Au<sub>3</sub>Ag<sub>8</sub> (C2/m, no. 12), (100) surface, slab thickness = 4.4 Å; r2SCAN; work function φ 4.45 eV
BaPdNiGa (R3m, no. 160), (11-20) surface, slab thickness = 6.4 Å; PBEsol; work function φ 3.22 eV
Mg4GaSn5 (P4/mmm), (110) surface, 9.4 Å film; PBEsol; work function φ 4.00 eV
Ta4Ga2C, (100) film, about 7 Å thick (on the ordered crystal's own axes), with Ti for the outermost Ta; rMS-RPBEl; work function φ 4.04 eV